| Formula | System | Method | Mean Bader charge of Y [e] | Mean Bader charge of Zr [e] | Mean Bader charge of O [e] |
|---|---|---|---|---|---|
| ZrO2:Y (Pca2₁, 12.5% cation-site substitution, 3.12% of O sites vacant for charge balance) | clamped to the polar phase's (001) plane at 0% biaxial strain, in its own lowest orientation, one quasi-random Zr28Y4O62 cell | r2SCAN+rVV10 | 2.26 | 2.68 | -1.35 |